Calculated properties

According to DFT-r2SCAN, Ag5Sc6 (Immm) has a magnetic moment of 0.0 Bohr magnetons per atom.
According to DFT-r2SCAN, Pb3TmPr4Ge (Cmc2_1) (remark: 4f moments left out) has a magnetic moment of 0.0 Bohr magnetons per atom.
At the r²SCAN+rVV10 level, Sc5InSn3Se12 (P3m1) shows a magnetic moment of 0.0 Bohr magnetons per atom.
According to DFT-HSE06, WTi5O13 (P2_1/c) has a magnetic moment of 0.0 Bohr magnetons per atom.